Compound; Case; Functional; Remark; Initial-state O 1s binding-energy shift (relative to its element's mean in the defect-free film) [eV]; Initial-state O 1s binding-energy shift (relative to the same atom without the defect) [eV]
low-density amorphous InGaZnO4 (4.75 g/cm³); "O atom (neighbours Ga at 1.84 Å (which has 4 O), In at 2.10 Å (4 O), In at 2.15 Å (6 O); 2.65 Å from the defect) at an O vacancy (charge 0; the missing O was bonded to 1 In, 1 Ga and 2 Zn; nearest metals Zn at 2.1 Å, Ga at 2.2 Å, In at 2.3 Å, Zn at 2.4 Å and Zn at 3.0 Å)"; DFT-r2SCAN; "not checked against measurements; a learned potential made the glass; with the core hole its sign may differ"; 0.12; -0.45